First-principles data

Q: What does r2SCAN+rVV10 give for NaPdPSe4 [I4/mcm]?
A: The mean atoms-in-molecules (AIM) basin volume for Na is 10.2 Å3, the mean atoms-in-molecules (AIM) basin volume for Pd is 22.9 Å3, the mean atoms-in-molecules (AIM) basin volume for P is 14.4 Å3 and the mean atoms-in-molecules (AIM) basin volume for Se is 32.3 Å3.

Q: What does r2SCAN+rVV10 give for K3NaAg2P2 [Pm]?
A: The mean atoms-in-molecules (AIM) basin volume for K is 21.6 Å3, the mean atoms-in-molecules (AIM) basin volume for Na is 11.8 Å3, the mean atoms-in-molecules (AIM) basin volume for Ag is 28.4 Å3 and the mean atoms-in-molecules (AIM) basin volume for P is 37.7 Å3.

Task: estimate the r2SCAN meta-GGA result for Mg2RhGa3 [C2/c].
Answer: orbital-resolved DOS at EF for Rh 4d (eV⁻¹ per Rh atom) 0.21, orbital-resolved DOS at EF for Ga 4s (eV⁻¹ per Ga atom) 0.048 and orbital-resolved DOS at EF for Ga 4p (eV⁻¹ per Ga atom) 0.25

Q: What does r2SCAN meta-GGA give for AgAu6 [P4/mmm]?
A: The lightness (L*) is 84, the a* (CIELAB colour) is 5, the CIELAB yellow-blue coordinate b* is 14 and the CIE 1976 a,b chroma is 15.

Q: What does r2SCAN+U give for LiTlNpCl6 [P-31c]?
A: The calculated minimum vertical gap between the valence and conduction bands is 2.24 eV and the calculated E_gap with SO coupling is 2.11 eV.

Q: What does r2SCAN+rVV10 shifted to the HSE06 gap give for NH4C2HO4 [P21/c]?
A: The principal index of refraction at λ = 589 nm with vibration direction 40° from c is 1.42, the index of refraction at 589 nm along a principal axis tilted 49° from a is 1.58 and the RI at 589 nm (along b) is 1.71.

Q: What does r2SCAN shifted to the HSE06 gap give for V2O5 [P-1]?
A: The refractive index in the long-wavelength limit is 2.22, the ε∞ is 4.95, the n(589 nm) is 2.34, the optical anisotropy Δn in the long-wavelength limit is 0.414, the birefringence at 589 nm is 0.493 and the Abbe value is 13.
Measurements on V2O5 (Pmmn) find a refractive index of 2.42 and an electronic permittivity of 4.

Task: estimate the r2SCAN+U+rVV10 result for Cs3MnI5 [I4/mcm].
Answer: average electron effective mass 5.10 m_0